First-principles data

the reactant complex of the gas-phase addition Mo((CH3)3CN)2(N(CH3)2)2 + BH3 → MoH(BH2NC(CH3)3)((CH3)3CN)(N(CH3)2)2 (singlet state) was studied in r2SCAN-D4//ωB97X-D3(BJ) (remark: not checked against measurements), where its H_rel (298 K, separated reactants as zero) equals -169.7 kJ mol⁻¹.
Within r2SCAN-D4//ωB97X-D3(BJ), the product complex of the gas-phase protolysis Rh(EtCp)(CO)2 + HCl → RhCl(CO)2 + EtCpH (singlet; EtCpH: 1-ethylcyclopentadiene) (remark: not checked against measurements) is found to have a H_rel (298 K, separated reactants as zero) of -28.5 kJ mol⁻¹.
the reactant complex of the gas-phase ligand exchange Pt(MeCp)(CH3)3 + Al(C2H5)3 → Pt(C2H5)(MeCp)(CH3)2 + Al(C2H5)2(CH3) (singlet) was studied in ωB97M-V//ωB97X-D3(BJ) (remark: not checked against measurements), where its H_rel (298 K, separated reactants as zero) equals -21.2 kJ mol⁻¹.
Within r2SCAN-D4//ωB97X-D3(BJ), the reactant complex of the gas-phase abstraction Sc(Me-amd)3 + OH → Sc(CH3NC(CH3)NCH2)(Me-amd)2 + H2O (doublet; Me-amd: N,N'-dimethylacetamidinate) (remark: not checked against measurements) is found to have a H_rel (298 K, separated reactants as zero) of -160.5 kJ mol⁻¹.
the reactant complex of the gas-phase protolysis MoO2(acac)2 + CH3OH → MoO2(CH3O)(acac) + Hacac (singlet; Hacac: acetylacetone (enol), acac: acetylacetonate) was studied in ωB97M-V//ωB97X-D3(BJ) (remark: not checked against measurements), where its H_rel (298 K, separated reactants as zero) equals -35.2 kJ mol⁻¹.
the pre-reaction complex of the gas-phase protolysis ScBr3 + (CH3)3CNH2 → Sc((CH3)3CNH)Br2 + HBr (singlet state) was studied in ωB97M-V//ωB97X-D3(BJ) (remark: not checked against measurements), where its H_rel (298 K, separated reactants as zero) equals -176.0 kJ mol⁻¹.
the product complex of the gas-phase ligand exchange ScCp3 + AlCl3 → ScCp2Cl + AlCpCl2 (singlet) was studied in PBE0-D3(BJ)//ωB97X-D3(BJ) (remark: not checked against measurements), where its H_rel (298 K, separated reactants as zero) equals -180.4 kJ mol⁻¹.
Within PBE0-D3(BJ)//ωB97X-D3(BJ), the reactant complex (RC) for gas-phase formation of MoO(OSi(OSiH3)3)(NH2)Br2 from MoO2Br2 and Si(NH2)(OSiH3)3 (singlet; second reactant: a molecular model of an amino group on oxide; surface modeled: silicon oxynitride) (remark: not checked against measurements) is found to have a H_rel (298 K, separated reactants as zero) of -76.8 kJ mol⁻¹.
the gas-phase adduct of TiI4 with PH3 preceding protonolysis to Ti(PH2)I3 and HI (singlet state) was studied in ωB97M-V//ωB97X-D3(BJ) (remark: not checked against measurements), where its H_rel (298 K, separated reactants as zero) equals -26.8 kJ mol⁻¹.
Within PW6B95-D3(BJ)//ωB97X-D3(BJ), the product complex of the gas-phase ligand exchange ZnCl2 + Al(N(CH3)2)3 → Zn(N(CH3)2)Cl + Al(N(CH3)2)2Cl (singlet state) (remark: not checked against measurements) is found to have a H_rel (298 K, separated reactants as zero) of -189.9 kJ mol⁻¹.
the product complex of the gas-phase reaction Al(CH3CH(CH3)O)(CH3)2 + Si(OH)3(Si(OH)3) → Al(CH3CH(CH3)O)(Si(OH)3)(CH3) + Si(OH)3(CH3) (singlet; second reactant: a molecular model of an oxygen vacancy, which is an Si-Si bond; surface modeled: silica) was studied in r2SCAN-D4//ωB97X-D3(BJ) (remark: not checked against measurements), where its H_rel (298 K, separated reactants as zero) equals -147.1 kJ mol⁻¹.
an intermediate species in the vapor-phase oxidative addition PtCl2(CO) + GeH4 → PtH(GeH3)Cl2(CO) (S = 0, new bonds formed and old bonds not yet broken) was studied in r2SCAN-D4//ωB97X-D3(BJ) (remark: not checked against measurements), where its H_rel (298 K, separated reactants as zero) equals -84.0 kJ mol⁻¹.
the reactant complex of the gas-phase protolysis WOCl4 + CH3CH(CH3)OH → WO(CH3CH(CH3)O)Cl3 + HCl (singlet) was studied in ωB97M-V//ωB97X-D3(BJ) (remark: not checked against measurements), where its H_rel (298 K, separated reactants as zero) equals -83.4 kJ mol⁻¹.
the pre-reactive complex for gas-phase ligand exchange between MoF5 and SiH(CH3)3 to form MoHF4 and SiF(CH3)3 (doublet state) was studied in PBE0-D3(BJ)//ωB97X-D3(BJ) (remark: not checked against measurements), where its H_rel (298 K, separated reactants as zero) equals -51.9 kJ mol⁻¹.
the product adduct in the gas-phase ligand-exchange reaction of Rh(CH3)3F3 with Al(CH3)3 to give Rh(CH3)4F2 and Al(CH3)2F (doublet state) was studied in PBE0-D3(BJ)//ωB97X-D3(BJ) (remark: not checked against measurements; a species has a lower, rearranged form), where its H_rel (298 K, separated reactants as zero) equals -325.3 kJ mol⁻¹.
Within PW6B95-D3(BJ)//ωB97X-D3(BJ), the pre-reaction complex for the gas-phase abstraction reaction AlH(CH3)2 + Br → AlH(CH2)(CH3) + HBr (doublet state) (remark: not checked against measurements) is found to have a H_rel (298 K, separated reactants as zero) of -131.4 kJ mol⁻¹.